[RPBE on r²SCAN+rVV10 geometries] ferroelectric Pca2_1 ZrO2(001) film sandwiched between Ti-terminated TiN(111) electrodes under short-circuit conditions, 8 cation planes thick, rock-salt TiN strained to fit the film, abrupt single-domain model, polarization counted from cubic fluorite, with 1 O removed for each outermost cation at its top interface, polarized toward the top interface (remark: not checked against measurements; the film became distorted at an interface; includes any change in the interface's reconstruction): reduction energy of the stoichiometric interface (relative to O2 at 0 K, uncorrected) = 4.61 eV per O removed